We ran PET-OMAD-S (machine-learned potential) on LiNaAl2Se4 [Amm2] and found that its ΔE vs. I-42m order is 7.276 meV/atom.
When LiZn2ScO4 [I-4] is calculated with MACE-MPA-0 (machine-learned potential), the ΔE vs. I-42m order is -9.698 meV/atom.
When Au2CdGeTe4 [Amm2] is calculated with HSE06 hybrid DFT (remark: doubtful: it includes the strain energy of another functional's geometry), the ΔE vs. I-42m order is 61.18 meV/atom.
We ran r2SCAN meta-GGA on AgZn2GaS4 [C2] and found that its ΔE vs. I-42m order is 12.43 meV/atom.
When In4PAsSb2 [Ama2] is calculated with vdW-DF2 (remark: doubtful: it includes the strain energy of another functional's geometry), the ΔE vs. I-42m order is 1.696 meV/atom.
We ran DFT-LDA on Cu2CdSnTe4 [Aem2] (remark: doubtful: it includes the strain energy of another functional's geometry) and found that its ΔE vs. I-42m order is 48.19 meV/atom.
When Ga4GeSb2Te [Cm] is calculated with WC (remark: doubtful: it includes the strain energy of another functional's geometry), the ΔE vs. I-42m order is 25.52 meV/atom.
We ran PBE0 on MgCu2TiTe4 [Amm2] (remark: doubtful: it includes the strain energy of another functional's geometry) and found that its ΔE vs. I-42m order is 62.51 meV/atom.
We ran HSE12 on MgGa2Te4 [Aem2] (remark: doubtful: it includes the strain energy of another functional's geometry) and found that its ΔE vs. I-42m order is -12.32 meV/atom.
When Cu3SbSe4 [Pc] is calculated with HSE06 hybrid DFT (remark: doubtful: it includes the strain energy of another functional's geometry), the ΔE vs. I-42m order is 117.1 meV/atom.
We ran DFT-LDA on AuCu2GeTe4 [Ama2] (remark: doubtful: it includes the strain energy of another functional's geometry) and found that its ΔE vs. I-42m order is 10.38 meV/atom.
We ran mBEEF on Cu2CrSe4 [C2] (remark: doubtful: it includes the strain energy of another functional's geometry) and found that its ΔE vs. I-42m order is 73.09 meV/atom.
When PbCd2HgSe4 [C2] is calculated with r2SCAN meta-GGA, the ΔE vs. I-42m order is 1.129 meV/atom.
When ordered In0.75Al0.25Sb [Pmm2] is calculated with HSE06 hybrid DFT, the ΔE vs. I-42m order is 2.751 meV/atom.
We ran SCAN+rVV10 on ordered Hg0.75Zn0.25Te [Amm2] (remark: doubtful: it includes the strain energy of another functional's geometry) and found that its ΔE vs. I-42m order is 6.956 meV/atom.
When HfZr2Pt4Bi4 [C2] is calculated with MACE-MPA-0+D3(BJ) (machine-learned potential), the ΔE vs. I-42m order is 7.805 meV/atom.
We ran DFT-LDA on Cu2InAlSe4 [C2] (remark: doubtful: it includes the strain energy of another functional's geometry) and found that its ΔE vs. I-42m order is -0.242 meV/atom.
We ran PET-OMat-S (machine-learned potential) on In2AlSe4 [I-4] and found that its ΔE vs. I-42m order is 11.72 meV/atom.
We ran r2SCAN meta-GGA on NaCuIn2Se4 [Ama2] and found that its ΔE vs. I-42m order is 49.94 meV/atom.
We ran DFT-LDA on Cd4AsSe2I [Ama2] (remark: doubtful: it includes the strain energy of another functional's geometry) and found that its ΔE vs. I-42m order is 6.670 meV/atom.
When MgLi2SiS4 [C2] is calculated with PBEsol+D3(BJ) (remark: doubtful: it includes the strain energy of another functional's geometry), the ΔE vs. I-42m order is -4.900 meV/atom.
When Cu2CdHfSe4 [Ama2] is calculated with DFT-LDA (remark: doubtful: it includes the strain energy of another functional's geometry), the ΔE vs. I-42m order is 76.48 meV/atom.
We ran GGA-PBEsol on kesterite Ag2CdSnSe4 and found that its ΔE vs. I-42m order is -6.134 meV/atom.
When Cu2GaAlSe4 [C2] is calculated with HSE06 hybrid DFT (remark: doubtful: it includes the strain energy of another functional's geometry), the ΔE vs. I-42m order is -14.04 meV/atom.